Simulation summary

With DFT-PBEsol, we obtain for VNbO4 in Cmmm, No. 65 (spins alternating (010) planes) an electronic density of states near the Fermi level (within about 0.4 eV) of 0.598 states/eV per atom, a largest single-site spin moment (m_max) of 1.161 μ_B and a relative energy vs. FM start of 43.42 meV per V atom.
With DFT-r2SCAN, we obtain for RuCo2NiSi8 in Pmmm, No. 47 an electronic density of states near the Fermi level (within about 0.4 eV) of 0.320 states/eV per atom.
Calculations on Fe3C4 in Fd-3m, No. 227 with DFT-PBE yield an electronic density of states near the Fermi level (within about 0.4 eV) of 0.764 states/eV per atom, a spin polarization P close to the Fermi level of 20.64 % and a largest single-site spin moment (m_max) of 1.441 μ_B.
Calculations on Nb2TiVO8 in Cm (-0.75% uniaxial strain along [001]) with DFT-PBE yield an electronic density of states near the Fermi level (within about 0.4 eV) of 0.395 states/eV per atom, a spin polarization P close to the Fermi level of 51.97 % and a largest single-site spin moment (m_max) of 1.677 μ_B.
Calculations on CoNi4Si10 in R-3m with DFT-PBE yield an electronic density of states near the Fermi level (within about 0.4 eV) of 0.225 states/eV per atom.
Calculations on TiV2NbO8 in Cmm2 with r2SCAN+rVV10 yield an electronic density of states near the Fermi level (within about 0.4 eV) of 0.283 states/eV per atom, a spin polarization P close to the Fermi level of 99.72 % and a largest single-site spin moment (m_max) of 1.506 μ_B.
With DFT-r2SCAN, we obtain for Hf3Ti2MoN6 in Pm (-1.6% biaxial strain in the (010) plane) an electronic density of states near the Fermi level (within about 0.4 eV) of 0.371 states/eV per atom and a direction-averaged in-plane stress σ_ip (positive for tension) of -9.136 GPa.
Calculations on Bi4NI in P3m1, No. 156 with rev-vdW-DF2 yield an electronic density of states near the Fermi level (within about 0.4 eV) of 0.358 states/eV per atom.
Calculations on Cu4GaVO8 in I-4m2 with AM05 yield an electronic density of states near the Fermi level (within about 0.4 eV) of 0.420 states/eV per atom, a spin polarization P close to the Fermi level of -14.50 % and a largest single-site spin moment (m_max) of 0.378 μ_B.
Calculations on Ta4Co7Cu in C2/m, No. 12 (-1% biaxial strain in the (100) plane) with DFT-PBEsol yield an electronic density of states near the Fermi level (within about 0.4 eV) of 1.345 states/eV per atom, a total energy per atom referenced to zero strain of 4.290 meV per atom and a direction-averaged in-plane stress σ_ip (positive for tension) of -5.306 GPa.
With DFT-r2SCAN, we obtain for MnFe2Pt4Ni5 in Pmm2, No. 25 (+2% biaxial strain in the (100) plane) an electronic density of states near the Fermi level (within about 0.4 eV) of 0.528 states/eV per atom, a spin polarization P close to the Fermi level of -39.57 % and a largest single-site spin moment (m_max) of 3.726 μ_B.
Calculations on ordered Pd2Ge0.5Si0.5 in P-6, No. 174 (-1.5% biaxial strain in the (0001) plane) with DFT-PBE yield an electronic density of states near the Fermi level (within about 0.4 eV) of 0.230 states/eV per atom, a total energy per atom referenced to zero strain of 3.281 meV per atom and a direction-averaged in-plane stress σ_ip (positive for tension) of -2.162 GPa.
With DFT-PBEsol, we obtain for In3Cu5O4 in C2/m, No. 12 (at 20 GPa) an electronic density of states near the Fermi level (within about 0.4 eV) of 0.274 states/eV per atom.
With DFT (LDA), we obtain for HfReS2Se2 in P3m1, No. 156 an electronic density of states near the Fermi level (within about 0.4 eV) of 0.457 states/eV per atom.
With DFT-PBEsol, we obtain for W4HfSi7 in Amm2, No. 38 (at 4 GPa) an electronic density of states near the Fermi level (within about 0.4 eV) of 0.172 states/eV per atom.
Calculations on WCu9Al2 in P-3m1, No. 164 (at 2.5 GPa) with DFT-r2SCAN yield an electronic density of states near the Fermi level (within about 0.4 eV) of 0.304 states/eV per atom.